Computed values

Cl8Na2OsSr (space group P2/m)
functional: r²SCAN+rVV10
Bader volume averaged over Na sites: 9.4 Å³
Bader volume averaged over Sr sites: 19.4 Å³
Bader volume averaged over Os sites: 13.8 Å³
Bader volume averaged over Cl sites: 32.4 Å³

Zr11Fe4Zn9 (space group Cmmm)
functional: DFT-r2SCAN
Bader volume averaged over Zr sites: 16.1 Å³
Bader volume averaged over Fe sites: 17.7 Å³
Bader volume averaged over Zn sites: 19.5 Å³

C12H9ClMnN8 (space group P-1)
functional: r²SCAN+rVV10
Bader volume averaged over Mn sites: 10.3 Å³
Bader volume averaged over C sites: 10.5 Å³
Bader volume averaged over N sites: 14.1 Å³
Bader volume averaged over H sites: 6.1 Å³
Bader volume averaged over Cl sites: 29.8 Å³

Ti2VO3(PO4) (space group P1)
functional: r²SCAN+U
Bader volume averaged over Ti sites: 8.4 Å³
Bader volume averaged over V sites: 10.7 Å³
Bader volume averaged over P sites: 2.7 Å³
Bader volume averaged over O sites: 14.4 Å³

C18H8N2 (space group P2_1/c)
functional: r²SCAN+rVV10
Bader volume averaged over C sites: 11.8 Å³
Bader volume averaged over H sites: 6.4 Å³
Bader volume averaged over N sites: 16.3 Å³

Mn3C (trimanganese carbide) (space group Cmcm)
functional: DFT-r2SCAN
Bader volume averaged over Mn sites: 10.9 Å³
Bader volume averaged over C sites: 9.8 Å³

AgMg3Sr2 (space group R-3m)
functional: DFT-r2SCAN
Bader volume averaged over Sr sites: 23.6 Å³
Bader volume averaged over Mg sites: 27.3 Å³
Bader volume averaged over Ag sites: 45.1 Å³

AgFe2Pd3 (space group P4/mmm)
functional: DFT-r2SCAN
Bader volume averaged over Fe sites: 11.0 Å³
Bader volume averaged over Pd sites: 16.4 Å³
Bader volume averaged over Ag sites: 15.8 Å³

half-Heusler MgPtSb (space group F-43m)
functional: DFT-r2SCAN
Bader volume averaged over Mg sites: 6.0 Å³
Bader volume averaged over Pt sites: 29.6 Å³
Bader volume averaged over Sb sites: 26.7 Å³

Ba3GaO9Sn2 (space group P-3m1)
functional: DFT-r2SCAN
Bader volume averaged over Ba sites: 21.3 Å³
Bader volume averaged over Ga sites: 7.0 Å³
Bader volume averaged over Sn sites: 9.5 Å³
Bader volume averaged over O sites: 12.9 Å³

Mg2Pd5Zn (space group Pbam)
functional: DFT-r2SCAN
Bader volume averaged over Mg sites: 5.3 Å³
Bader volume averaged over Pd sites: 19.4 Å³
Bader volume averaged over Zn sites: 11.8 Å³

SnTe2 (tin ditelluride) (space group P2_1/m)
functional: r²SCAN+rVV10
Bader volume averaged over Sn sites: 24.0 Å³
Bader volume averaged over Te sites: 36.4 Å³